Computed values

When CoSiV (F-43m) (+2% biaxial strain parallel to (001)) is calculated with PBEsol, the strain energy per atom is 11.68 meV per atom and the average in-plane normal stress (+ tensile, − compressive) is 7.121 GPa. When N<sub>7</sub>Sc<sub>6</sub>Y (C2/m) ((010) in-plane biaxial strain of +2%, no out-of-plane cell relaxation) is calculated with TPSS, the strain energy per atom is 12.53 meV per atom and the average in-plane normal stress (+ tensile, − compressive) is 9.115 GPa. When C<sub>4</sub>GeSi<sub>3</sub> (P3m1) (-1.5% biaxial strain parallel to (0001)) is calculated with r2SCAN, the strain energy per atom is 9.431 meV per atom and the average in-plane normal stress (+ tensile, − compressive) is -9.541 GPa. We ran PBEsol on GeSc<sub>2</sub>SeTe<sub>3</sub> (Imm2) (under uniaxial strain of +3% in the [001] direction, other dimensions fixed) and found that its strain energy per atom is 6.811 meV per atom and its stress along the uniaxial loading direction (positive for tension) is 2.296 GPa.